CCSD(T)//ωB97X-D3(BJ) gives the splitting of a free HfCl$_4$(CO) molecule into neutral HfCl$_3$(CO) and Cl fragments (remark: not checked against measurements) a bond dissociation energy at 0 K of 4.78 eV.
r²SCAN+rVV10 gives the reaction Si-H* + ZrI4 → Si-ZrI3* + HI (ligand exchange on a hydrogen-ended surface) on Si(100)-2×1 slab with the dangling bond of every dimer atom saturated by one H (1.18 nm² supercell) (remark: not checked against measurements) an initial-state adsorption energy ΔE$_{ads}$ (negative if energetically favourable) of -0.47 eV, a final-state energy with the by-product desorbed, referenced to the isolated reactants of 1.24 eV, a pre-desorption reaction energy E$_{rxn}$ (vs. separated reactants) of 1.16 eV and an energy change on desorption of the product molecule (adsorbed → gas) of 0.08 eV.
PBEsol ΔSCF on r²SCAN+rVV10 geometries predicts that a C atom (bonded to 2 F and C) of intact adsorbed hexafluorobutadiene on hydroxylated ($\bar{1}$11) face of monoclinic-phase ZrO$_2$ bearing 4.5 bridging OH groups per square nanometer (adsorbed at an areal density of 0.75/nm²) (remark: its lab check passed, but had no case like this) has a C 1s core ionization energy (relative to the vacuum level of the surface with no adsorbate, calibrated using one experimental peak) of 294.05 eV.
DD-RSH-CAM predicts that the point defect N$_{i}$ in rhombohedral lanthanum aluminate (remark: a lower state may be missing; a further charge may be stable; this method missed its lab check) has a most positive stable charge of 3 e.
r²SCAN+rVV10 predicts that the band of the bend of CH bonded to two C and Ir (mixed with the twist of CH2 bonded to two C; the 3rd highest in wavenumber of 8 such; one mode per cell) at the reacting site after the step O-H* + Ir(EtCp)(cod) → O-Ir(cod)* + EtCpH (cod = 1,5-cyclooctadiene) on alpha-cristobalite SiO$_2$ (101) surface carrying 4.9 × 10¹⁴ single silanols/cm² (cell area 1.6 nm²) (remark: not checked against measurements; the product may have lower forms) has an infrared intensity per cell for polarization perpendicular to the surface of 2.4 km/mol.
PBE0-D3(BJ) on r²SCAN+rVV10 geometries predicts that the reaction Zr-O + NH3 → Zr-NH2 + H-O of one molecule with one Zr-O bond in a-ZrSiO$_4$ (scission of a representative 1.99 Å bond, with 6 O around the attacked zirconium and 3 Zr around the leaving oxygen, whose other bonds lie 107° and 119° from it) (remark: not checked against measurements; a learned potential made the glass; other bonds change too; the search is unsure in glasses with a metal) has a reactant complex energy with respect to the isolated molecule and the empty glass of 0.13 eV.
r²SCAN on r²SCAN+rVV10 geometries gives a surface O atom (bonded to H and 2 Al, and to Hf of the adsorbate; donating an H bond to O; 1.2 Å below the adsorbate-free surface's top heavy atom) beside intact adsorbed Hf(NEtMe)4 on a-Al$_2$O$_3$ (7.2 OH/nm²) (adsorbed at an areal density of 0.45/nm²) (remark: one small patch, and a learned potential made the glass; the surface is metastable, as it has a lower form; at best metastable, as a reacted form is lower) an initial-state Bader charge of O (no core hole) of -1.53 e and a final-state partial charge on O from Bader analysis, including the charge of the core hole of -0.92 e.
r²SCAN gives the bcc W(110) / Mo-terminated A15 Mo3Si(001) junction (stack given from the bottom upwards, 20:6 matched surface cells, coherency strain up to 1.7%, azimuthal misorientation 10° between successive crystals' close-packed rows) (remark: an idealized interface; the two crystals' first layers interlock; a layer is distorted or partly rebuilt; a lower structure may exist) a d$_⊥$ between lower W and upper Mo$_3$Si of 0.25 angstrom.
r²SCAN gives Be+Ge co-substituted AlN in the zinc blende structure (cation site fractions: Be 16.7%, Ge 16.7%) (σ = 0, single SQS configuration, Al$_{32}$Be$_8$Ge$_8$N$_{48}$) (remark: not checked against measurements) an energy difference from the wurtzite phase, E − E$_{wurtzite}$ of 8.9 meV per formula unit.
r²SCAN predicts that the (C$_{Si}$–N$_{C}$) defect complex in 4H-silicon carbide (4H structure, charge state -1, at the silicon site coordinated by 4 C at 1.88 to 1.89 Å and the carbon site coordinated by 4 Si at 1.88 to 1.90 Å) (remark: such values missed their lab check; the frozen core may make Si's shifts 10 to 20% too large) has a Si 2p core-electron binding energy shift ΔCEBE referenced to defect-free bulk (initial-state model, mean of 3 atoms at a distance of 2.5 Å from the defect centre) of -0.10 eV and a Si 2p core-electron binding energy shift ΔCEBE referenced to defect-free bulk (initial-state model, mean of 3 atoms at a distance of 3.6 Å from the defect centre) of -0.58 eV.
PBEsol ΔSCF on r²SCAN+rVV10 geometries gives an O atom (in CO2; bonded to C; accepting an H bond from N) of reacted CO2 (turned into CH2NO2 (with NH2 from the slab, on Al)) on AlN(0001) slab with a mixed top termination of 75% Al–NH$_2$ and 25% Al–NH$_3$ (adsorbed at an areal density of 1.00/nm²) (remark: its lab check passed, but had no case like this; the slab has an unscreened polarization field; the slab's own field lowers the top's lines by roughly 0.55 eV against the substrate's; other products may be lower) an O 1s core ionization energy (relative to the vacuum level of the surface with no adsorbate, calibrated using one experimental peak) of 535.51 eV.
r²SCAN+rVV10 gives the removal of one surface atom as SiBr4(g) on initially bare CoSi2(111), ending in a Si-Co-Si trilayer, after adsorbing 12.8 Br per nm² (1.10 nm² cell) (remark: not checked against measurements; a rebuilt layer, which a real surface needn't reach; an upper bound) a lowest removal energy found among the sites, with any ligands supplied by the surface of 0.45 eV.
r²SCAN+rVV10 predicts that a freestanding (100)-oriented ZrO$_2$ thin film 6 cation layers thick, cut from the ferroelectric orthorhombic Pca2_1 phase (polar axis along c, 1×2 supercell, clean surfaces, 2 Sm substituting for Zr in the second cation layer, 1 O vacancy, both per 51 Å² supercell) (remark: this method missed its lab check; the doped film is only metastable with the dopants in the middle; includes a rearrangement of a face with the dopants in the middle) has a Sm segregation energy relative to the central layer of the film, negative for favorable segregation of -0.169 eV per Sm.
r²SCAN gives Si_P at the P core of the 30° Shockley partial dislocation in indium phosphide (InP) in F$\bar{4}$3m, #216 (Burgers vector 1/6⟨112⟩, line along ⟨110⟩, glide plane (111), core structure: glide set, with its core atoms paired along the line, one defect per 16.7 Å of line) (remark: not checked against measurements) a charge transition level ε(0/-1) in the bulk, relative to the VBM of 0.08 eV.
harmonic transition-state theory on optB88-vdW//rev-vdW-DF2 gives SiBrCl* → SiBr* + Cl* on the Sc/Si-terminated ScSi(010) surface (lattice constants c < a < b) (remark: the same calculation in rev-vdW-DF2 missed its lab check on barriers; the barrier may be far too high, as the path may not begin at the reactant's lowest pose; the saddle is mainly another motion than the bond's breaking) a lg(k$_{fwd}$/s⁻¹) at 200 °C of 5.7, a lg(k$_{fwd}$/s⁻¹) at 300 °C of 6.9 and a lg(k$_{fwd}$/s⁻¹) at 400 °C of 7.7.
LAK with a full core hole on r²SCAN geometries predicts that an O atom (neighbours Ga at 1.83 Å (which has 4 O), Zn at 2.03 Å (5 O), In at 2.14 Å (5 O)) in amorphous indium gallium zinc oxide with an atomic ratio of In:Ga:Zn = 1:3:2 (quenched structure 6, no defects, broadening of 1 eV, energy axis shifted so the ZnO peak matches experiment) (remark: not checked against measurements; a learned potential made the glass) has an absolute height of the 1st of 3 peaks in the oxygen K-edge absorption spectrum of 0.91 Mb, an oxygen K-edge photoabsorption cross section at peak 2 of 3 of 0.80 Mb and an O K-edge NEXAFS cross section at the 3rd of 3 maxima of 0.60 Mb.